{"compound": "Ag3Au3In2", "space_group": "Pmm2, no. 25", "method": "PW91", "electronic density of states near the Fermi level (within about 0.4 eV) [states/eV per atom]": 0.272}